- CoIr<sub>3</sub>Ga<sub>4</sub> (Im-3m, #229): r2SCAN meta-GGA ρ<sub>calc</sub> 14.08 g/cm3, energy relative to the most stable decomposition products 57 meV per atom, cohesive energy per atom 5.05 eV/atom, electronic DOS g(E<sub>F</sub>) 0.25 per eV per atom
- HfZrAs2 (P-6m2): r2SCAN meta-GGA ρ<sub>calc</sub> 8.65 g/cm3, energy relative to the most stable decomposition products 0 meV per atom, cohesive energy per atom 5.69 eV/atom, electronic DOS g(E<sub>F</sub>) 0.31 per eV per atom
- KMoO<sub>2</sub> (R-3m, #166): r2SCAN+U ρ<sub>calc</sub> 5.03 g/cm3, energy relative to the most stable decomposition products 5 meV per atom
- GdHfTaO<sub>6</sub> (P2<sub>1</sub>/c, #14): r2SCAN meta-GGA ρ<sub>calc</sub> 8.94 g/cm3
- TaTe2 (C2/c): r2SCAN+D4 ρ<sub>calc</sub> 8.29 g/cm3, energy relative to the most stable decomposition products 25 meV per atom, electronic DOS g(E<sub>F</sub>) 0.29 per eV per atom; vs experimental value: TaTe2 (monoclinic, C2/m): density = 9.4 g/cm³ (298 K)
- GdIn<sub>3</sub>Ga<sub>8</sub>ClF<sub>35</sub> (P1, #1): r2SCAN meta-GGA ρ<sub>calc</sub> 4.64 g/cm3, energy relative to the most stable decomposition products 52 meV per atom, cohesive energy per atom 4.29 eV/atom
- La5Al3Ti3O18 (C2/m): HSE06 hybrid DFT ρ<sub>calc</sub> 5.96 g/cm3, energy relative to the most stable decomposition products 25 meV per atom
- Ag<sub>3</sub>VTe<sub>4</sub> (P-43m, #215): r2SCAN meta-GGA ρ<sub>calc</sub> 5.59 g/cm3, energy relative to the most stable decomposition products 55 meV per atom, cohesive energy per atom 3.00 eV/atom
- RbCu<sub>3</sub>S<sub>2</sub> (P-3m1, #164): r2SCAN meta-GGA ρ<sub>calc</sub> 3.77 g/cm3, energy relative to the most stable decomposition products -25 meV per atom, cohesive energy per atom 3.66 eV/atom
- MoBe<sub>31</sub>C<sub>16</sub> (I-43m, #217): r2SCAN meta-GGA ρ<sub>calc</sub> 2.78 g/cm3, cohesive energy per atom 5.25 eV/atom, electronic DOS g(E<sub>F</sub>) 0.045 per eV per atom
- HfNi<sub>3</sub>Cu<sub>2</sub> (R3m, #160): r2SCAN meta-GGA ρ<sub>calc</sub> 10.80 g/cm3, energy relative to the most stable decomposition products 44 meV per atom, cohesive energy per atom 4.98 eV/atom, electronic DOS g(E<sub>F</sub>) 0.42 per eV per atom
- K<sub>4</sub>Zn<sub>5</sub>Mo<sub>6</sub>O<sub>25</sub> (R3, #146): r2SCAN meta-GGA ρ<sub>calc</sub> 3.44 g/cm3, cohesive energy per atom 4.88 eV/atom
- Ru<sub>4</sub>Ta<sub>5</sub>O<sub>18</sub> (P4<sub>2</sub>/mnm, #136): r2SCAN meta-GGA ρ<sub>calc</sub> 8.74 g/cm3, energy relative to the most stable decomposition products 29 meV per atom, cohesive energy per atom 6.64 eV/atom, electronic DOS g(E<sub>F</sub>) 0.14 per eV per atom
- Au1 Mo2 N1 (P$\bar{3}$m1): r2SCAN meta-GGA ρ<sub>calc</sub> 12.56 g/cm3, cohesive energy per atom 5.06 eV/atom, electronic DOS g(E<sub>F</sub>) 0.638 per eV per atom
- Ag<sub>3</sub>VS<sub>4</sub> (Pmc2<sub>1</sub>, #26): r2SCAN+rVV10 ρ<sub>calc</sub> 4.81 g/cm3, energy relative to the most stable decomposition products 6 meV per atom, cohesive energy per atom 3.81 eV/atom
- Hf<sub>2</sub>CuC (P6<sub>3</sub>/mmc, #194): r2SCAN meta-GGA ρ<sub>calc</sub> 11.71 g/cm3, energy relative to the most stable decomposition products 179 meV per atom, cohesive energy per atom 6.54 eV/atom, electronic DOS g(E<sub>F</sub>) 0.65 per eV per atom